First-principles data

Crystal; Symmetry; System; Functional; Remark; Surface energy σ [J m-2]
ordered Hg0.2Zn0.8Te; Imm2, No. 44; (100) face, t_film = 4.3 Å; HSE03; doubtful: it includes the strain energy of another functional's geometry; 0.2